| crystal | system | method | remark | log10 of the uptake rate on WC(0001) over that on SiOCH (150 °C) |
|---|---|---|---|---|
| bare WC(0001), ending in W versus methylated amorphous SiO2 (a model of SiOCH), with 2.8 Si-CH3 and 1.4 OH per nm² | initial uptake of tricarbonyl(2,3-dimethylbutadiene)ruthenium with no inhibitor, precursor at 10 Pa | transition-state theory on rev-vdW-DF2//r2SCAN+rVV10 (no better than guessing on published processes) | this method missed its lab check on sticking probabilities; first steps on ideal surfaces, not a film's selectivity; one patch of a glass that a learned potential made; the slab may have a lower form; this approach missed its lab check on selectivity; uptake on SiOCH may be too low; uptake on WC(0001) may be too high | 14.3 |